According to DFT-r2SCAN, cleavage through a sheet of Sc on Cu sites in the (100) plane of Cu in Fm-3m (3.92 Sc per nm² or 1 per 4 primitive cells of the plane, neutral cell, cut between atomic planes 1.79 Å apart) (remark: this method missed its lab check) has a segregation energy per Sc atom from the bulk to the relaxed fracture surface (negative for an embrittler) of -0.65 eV and a relaxed (W$_{sep}$ − W$_{sep}$,pure)/W$_{sep}$,pure of -11.7 %.